Calculated properties

Experimentally, IrSe2 (orthorhombic, Pnma) has an optical gap of 1.0 eV (polycrystal, p-type, approximate value). Within r²SCAN, IrSe₂ [C2/m] is found to have a computed bandgap of 0.00 eV.